DFT results

compound, space group, theory, result
Zr4Pt, "I4/mmm, #139", DFT-r2SCAN, states at the Fermi level 0.96 per eV per atom
Mg2AgGaAl, "P21/m, #11", DFT-r2SCAN, mean Bader basin volume (Mg) 7.1 Å³; mean Bader basin volume (Ag) 29.7 Å³; mean Bader basin volume (Ga) 35.0 Å³; mean Bader basin volume (Al) 15.6 Å³
Ca2Ag4F9, "C2/c, #15", DFT-r2SCAN, states at the Fermi level per eV per atom of its element (Ag 4d) 0.92; states at the Fermi level per eV per atom of its element (Ca 3d) 0.013; states at the Fermi level per eV per atom of its element (F 2p) 0.19
Ba2IrAgC, P4/mmm, DFT-r2SCAN, states at Fermi level with spin-orbit coupling 0.46 per eV per atom
Sr5W3O14, "Cc, #9", DFT-HSE06, computed band gap 3.84 eV
Mg6ScS8, "Fm-3m, #225", DFT-r2SCAN, unscreened plasma energy of free electrons 1.91 eV; lowest plasmon 18.51 eV; sunlight absorbed by an opaque piece 81 %; daylight through a 10 nm film 95 %; mean interband ε2 from 800 to 2500 nm 4.0
Ba3MnO5, "I4/mcm, #140", r2SCAN+U shifted to the HSE06 gap, refractive index at long wavelengths 2.00; electronic permittivity 3.99; refractive index at 589 nm 2.07; birefringence at long wavelengths 0.059; birefringence at 589 nm 0.064; Abbe number 14
TaIr3, P63/mmc, DFT-r2SCAN, mean Bader basin volume (Ta) 11.2 Å³; mean Bader basin volume (Ir) 16.0 Å³
Sr2MnNi3As4, P-4m2, DFT-r2SCAN, bulk modulus 88 GPa
Ag3InSn2, "Cmcm, #63", DFT-r2SCAN, interband ε2 (3 eV) 8.5; interband ε2 (5 eV) 3.1
Na5Hf2F13, "C2/m, #12", DFT-r2SCAN, mean electron mass 0.69 m_e
NaH3, "C2/m, #12", r2SCAN+rVV10, energy above hull 68 meV/atom; cohesive energy 2.12 eV/atom; density 0.81 g/cm³